DFT results

substitutional Ru on an Si site at the coincidence interface between tetragonal MoSi<sub>2</sub>(110) and Si-terminated cubic 3C-SiC(111), A = 0.71 nm² per solute, coincidence lattice of 4:9 surface meshes, azimuthal rotation 0.1°, SiC strained by -2% and -2.3% by PBEsol (remark: not checked against measurements; an idealized interface, with no sites tried inside the SiC) => segregation energy from a substitutional site in bulk MoSi2 (negative if bound) (most stable site) -2.97 eV
silicon substituted on an Mo site at the coincidence interface of tetragonal MoSi<sub>2</sub>(110) with O-terminated low (α) quartz SiO<sub>2</sub>(0001), one antisite in an interface area of 1.59 nm², surface-cell ratio 9:7, relative rotation 19°, mismatch accommodated in SiO<sub>2</sub> (4.4%, 4%) by r2SCAN (remark: not checked against measurements; an idealized interface, with no sites tried inside the SiO2; the partner has distorted) => segregation energy from a substitutional site in bulk MoSi2 (negative if bound) (most stable site) -6.26 eV
Co substituting for Si at the (114)[1-10] symmetric tilt grain boundary in C11b MoSi2, one solute atom per 0.81 nm² by r2SCAN (remark: not checked against measurements) => segregation energy from a substitutional site in bulk MoSi2 (negative if bound) (most stable site) -2.69 eV